DFT results

Compound & Space group & Case & Method & Remark & Defect concentration at which κ$_{latt}$(300 K) is 10% below its defect-free value [cm⁻³] & Defect concentration at which κ$_{latt}$(300 K) is 50% below its defect-free value [cm⁻³] \\
\hline
cubic boron monophosphide & - & H incorporated on the P sublattice, -1 charge state, 1 unpaired spin, H displaced from the lattice site on relaxation, without phonon-carrier scattering & HSE06 (partly with r2SCAN force constants) + T-matrix and Boltzmann transport & the same calculation in r2SCAN missed its lab check on dopants that give free carriers; leaves out scattering by the defect's spin or reorientation; from a small supercell, whose images affect the defect strongly & 2.3e+18 & 3.2e+19 \\
3C-SiC & F-43m & V on C's site, charge +1, 2 unpaired electrons, V relaxed off the site, like an interstitial beside a vacancy, no free-carrier scattering & r2SCAN + T-matrix and Boltzmann transport & this method missed its lab check on dopants that give free carriers; the defect's scattering is probably a little low; leaves out scattering by the defect's spin or reorientation; may not be converged in the phonon mesh & 1.6e+18 & 3.1e+19 \\